First-principles data

Compound; Symmetry; System; Theory; Remark; Result; measured
cupric oxide; -; nanosheet; DFT-PBE; -; density of states within about 0.2 eV of the Fermi level 0.491 states/eV per atom; -
Pd2TiNiGe2; #187; -; PET-OMat-S (machine-learned potential); -; lowest optical phonon at the zone centre (negative if imaginary) -42.46 cm⁻¹; -
CdHgBr4; -; sheet; DFT-PBE; -; "lattice constant a 4.096 Å; lattice constant b 7.112 Å; mean distance to the nearest neighbour 2.834 Å; height between the outermost atoms 3.172 Å; shortest distance from Br to its first shell of neighbours 2.828 Å; longest distance from Br to its first shell of neighbours 2.880 Å"; -
NiSn8Sb; #21; -; DFT-PBEsol; -; "density 7.397 g/cm³; mean distance to the nearest neighbour 2.734 Å; lattice constant a 6.547 Å; lattice constant b 11.33 Å; lattice constant c 6.842 Å; mean distance from the Ni site to its 8 nearest neighbours 2.696 Å"; -
Mn3SnN; #166; under 8 GPa pressure; DFT (LDA); -; "density of states within about 0.4 eV of the Fermi level 0.933 states/eV per atom; largest spin moment on one atom 1.260 μB"; Mn3SnN (T1 tetragonal (c/a > 1)) at ambient pressure: ordered moment = 3.5 μB (for Mn, Mn(III) site, approximate, preliminary data, neutron diffraction)
K2CuAs; Cmcm; -; DFT-PBE; -; hole mass (harmonic mean over directions) 1.670 m_e; -
WMoAl10; #149; -; EAM (force field); -; volume 17.0 Å³/atom; -
Al2PAs; #115; -; PBE+D4; -; volume 21.4 Å³/atom; -
Zr5HfN6; #47; -; optB88-vdW; doubtful: it includes the strain energy of another functional's geometry; formation energy -1.98 eV/atom; -
NbWTi2O8; Immm; +4.5% uniaxial strain along [100], other dimensions held; vdW-DF-cx; -; "density of states within about 0.4 eV of the Fermi level 0.625 states/eV per atom; energy relative to the unstrained cell 25.78 meV/atom; uniaxial stress, positive in tension 15.42 GPa"; -
magnesium peroxide; #225; -; DFT-PBE; -; volume 10.2 Å³/atom; -
CSi7; #115; -; DFT-PBEsol; -; "elastic constant C33 182.9 GPa; elastic constant C44 79.89 GPa; Poisson's ratio (Hill average) 0.247; Vickers hardness (empirical estimate) 9.942 GPa; longitudinal speed of sound in a polycrystal 8.846 km/s; transverse speed of sound in a polycrystal 5.130 km/s"; -